| formula | system | functional | intrinsic atomic orbital partial charge on platinum [e] | intrinsic atomic orbital charge on the benzotriazole ligand [e] | mean q_IAO per OH ligand [e] | net charge on the water ligand from IAO population analysis [e] | highest IAO charge on any H atom [e] |
|---|---|---|---|---|---|---|---|
| [Pt(C6H5N3)(OH)4(H2O)] species in an aqueous medium | octahedral, singlet, ligand bound by 1 ring N, protonated at ring N; ligand, in any protonation state: benzotriazole | ωB97M-V/SMD//B3LYP-D4 with no outer waters | 1.71 | 0.29 | -0.55 | 0.20 | 0.448 |